Computed values

TaO in R-3m (at 16 GPa) was studied in HSE06, where its calculated VBM–CBM gap equals 0.00 eV.
Na₂HgSiS₄ in I-42m (-3% uniaxial strain along [110]) was studied in LDA, where its cell volume per atom equals 22.8 Å³/atom.
zinc-blende ZnS was studied in HSE06+BSE, where its real part of the complex refractive index at 589 nm with excitonic effects equals 2.546. Experiment gives it a refractive index of 2.37 (sphalerite, at 589 nm, mineral).
Within HSEsol, Nb5Ag in Cmmm is found to have a density of states within about 0.2 eV of the Fermi energy of 0.742 states/eV per atom.
Within r2SCAN, Ba₂Mg₂SeS₃ in Pmm2 (-1% uniaxial strain along [001]) (remark: without LO-TO splitting) is found to have a highest optical phonon frequency at Γ of 339 1/cm.
Within PBEsol+SOC, LiMoCl₆ in R-3 is found to have a magnetic moment per atom of 0.12 μ_B/atom.
Within HSE06, NbAl in Cmcm is found to have a cell volume per atom of 16.7 Å³/atom.
Within r2SCAN+D3(BJ)-ATM+SOC, HfVSn in I4/mmm is found to have a density of states within about 0.4 eV of the Fermi energy of 0.605 states/eV per atom.
ordered Ba₀.₂₅Ca₀.₇₅Se in Cmmm was studied in r2SCAN+rVV10 (remark: doubtful), where its me* equals 0.41 m_0.
Within LDA, Mn₂FePb in F-43m (remark: not the ground state) is found to have a density of states within about 0.2 eV of the Fermi energy of 1.361 states/eV per atom, an average Fermi velocity of 2.009 10⁵ m/s, a near-EF spin polarization of -50.28 % and a highest spin moment of any atom of 3.317 μ_B.
chalcopyrite AgAlSe2 in I-42d was studied in HSE06 (remark: doubtful: it includes the strain energy of another functional's geometry), where its ΔEf equals -0.78 eV atom⁻¹.
Within PBEsol, Hf₃Rh₆Zn₂Ga in Immm is found to have a bulk modulus B of 206 GPa.
Within MACE-MPA-0 (machine-learned potential), Tl₂O₆BrCl in R3m (remark: doubtful: it relaxed to a cell whose proportions differ from the given one's by over 8%) is found to have an elastic stiffness constant C44 of 6.25 GPa, a frequency of the highest optical mode at Γ in the computed cell of 876.2 1/cm, a Voigt-Reuss-Hill Poisson ratio ν_VRH of 0.322, a polycrystalline longitudinal sound velocity of 2.304 km/s, an aggregate shear-wave velocity VS of 1.181 km/s and a Debye temperature ΘD from the average sound velocity of 145.0 K.
Within AM05, NiZnSi in Pmmm (on the lattice of NiZnGa) is found to have a density of states within about 0.2 eV of the Fermi energy of 0.465 states/eV per atom, an average Fermi velocity of 6.100 10⁵ m/s and a highest spin moment of any atom of 0.000 μ_B.
Mg₃BN₃ in P4/mmm (-3% biaxial strain in the (001) plane, other dimensions held) was studied in r2SCAN, where its avg. NN distance rNN equals 1.738 angstrom, its min. N–1NN distance equals 1.335 angstrom and its maximum distance from N to its first-shell neighbors equals 2.110 angstrom.
SrCa₅Te₆ in C2/m was studied in HSE06, where its ΔEf equals -1.86 eV atom⁻¹.
Within HSE06+D3(BJ), InGaTe₃ in Cmc2₁ is found to have a cell volume per atom of 30.3 Å³/atom.
Co₂HfSi₂ in I4/mmm (+3.6% shear strain between [100] and [001]) was studied in MACE-MPA-0 (machine-learned potential) (remark: without LO-TO splitting), where its highest optical phonon frequency at Γ equals 484 1/cm.
Within CAM-B3LYP, KNa₂TlBrCl₃ in Pm (-3% biaxial strain in the (001) plane) (remark: without LO-TO splitting) is found to have a highest optical phonon frequency at Γ of 180 1/cm.
Ta2Zr4C3 in P3m1 was studied in PBEsol, where its cell volume per atom equals 15.5 Å³/atom.
VPdNi₂Ge₂ in P4mm (at 15 GPa) was studied in PET-OMAD-S (machine-learned potential), where its cell volume per atom equals 12.2 Å³/atom.
La₂Ag₂O₅ in C2/m (-4.5% biaxial strain in the (100) plane, other dimensions held) was studied in r2SCAN, where its avg. NN distance rNN equals 2.107 angstrom, its min. La–1NN distance equals 2.335 angstrom and its maximum distance from La to its first-shell neighbors equals 2.693 angstrom.
GaY₄N₅ in Imm2 was studied in r2SCAN, where its harmonic mean of the directional hole effective masses equals 2.432 m_0.
CdHf₃N₄ in Pm-3m was studied in OFR2, where its calculated VBM–CBM gap equals 0.00 eV.
Ti₅Fe in P4/mmm was studied in HSE06, where its lowest Γ-point phonon frequency excluding acoustic modes (imaginary reported as negative) equals 119.1 1/cm.
Within r2SCAN+D3(BJ)-ATM, SrBi2ZrO6 in R3 is found to have a lowest Γ-point phonon frequency excluding acoustic modes (imaginary reported as negative) of 75.74 1/cm, an average electronic part of the relative permittivity of 5.144, a directionally averaged long-wavelength refractive index of 2.268 and a Δn (ne − no) of -0.081.
Zn₃TeS₂ in I2₁2₁2₁ (+3% biaxial strain in the (001) plane, other dimensions held) was studied in HSE06, where its calculated direct gap Eg,dir equals 1.743 eV.
MgV₂S₂O₄ in C2/m was studied in PET-OMAD-S (machine-learned potential), where its bulk modulus B equals 27 GPa.
Within SOGGA11, Al₇PSb₆ in I-4m2 is found to have a calculated VBM–CBM gap of 0.50 eV.
IrCu₂Al₃ in P-3m1 was studied in PBEsol, where its elastic stiffness constant C33 equals 322.4 GPa, its elastic stiffness constant C44 equals 53.81 GPa, its Drude plasma energy ħω_p averaged over directions equals 5.888 eV, its intraband plasma frequency ωp (E ∥ ab) equals 6.178 eV, its Drude plasma energy ħω_p along the c axis equals 5.261 eV and its (ρλ)_avg over directions equals 11.73 10⁻¹⁶ Ω m².
Within MS1, TaIrCoAl in R3m (-3% biaxial strain in the (110) plane) is found to have a highest spin moment of any atom of 1.604 μ_B.
Within MACE-MPA-0 (machine-learned potential), Ni₂AuAg in Fm-3m is found to have a ΔEf of 0.21 eV atom⁻¹.